ReFeB2 (space group Amm2); r²SCAN; volume: 9 Å³ per atom